We ran r2SCAN+rVV10 on PtCoO$_2$(0001)/CaPtO$_3$(110) (remark: this method failed a lab check: work of separation) and found that its work of separation is 4.18 J/m².
When the NaCl(110)/RbPrSe$_2$(10$\bar{1}$4) heterointerface, coincidence cell 3 is calculated with r2SCAN+rVV10 with HSE06 band edges (remark: 4f levels left out), the valence offset (film less substrate) is -2.97 eV and the conduction offset (film less substrate) is 1.20 eV.